Formula  Space group  Theory  Remark  Result
Ni2MnO4  Imma  r2SCAN+U  -  atomic volume 9.7 Å3/atom
MgV2Se3  P63/mmc  r2SCAN+DMFT at 600 K, paramagnetic  -  maximum instantaneous local moment along a single axis (DMFT) 3.04 Bohr magnetons; largest PM-state long-lived site magnetic moment along one axis calculated with DMFT 2.92 Bohr magnetons; computed energy gap of the paramagnetic state from dynamical mean-field theory 1.5 eV
tetragonal ZnWS₄  I4̄  DD-r2SCANH with spin-orbit coupling  -  DD-r²SCANH Eg(min. direct) − Eg(fundamental) 0.46 eV
BiMnRhSe4  Pnma  r2SCAN+rVV10  -  E_form -0.52 eV/atom
rhombohedral Mg₆Ga₂O₉  R3̄m  r2SCAN  -  mass per unit volume 4.14 g/cm3; E_coh 5.12 eV/atom
Y2SbO5  P21/m  r2SCAN+rVV10  -  total magnetic moment per atom 0.00 μB per atom
monoclinic GdCu₃O₃  P2/c  r2SCAN+rVV10  the magnetic order is undecided  site magnetic moment (max.) 6.85 Bohr magnetons; μ0M 0.00 T; ferromagnetic stabilization energy relative to the lowest competing magnetic order -4 meV per magnetic atom
Fr2Nd2MgCdPo6  P21/m  r2SCAN+rVV10  4f moments left out  total magnetic moment per atom 0.00 μB per atom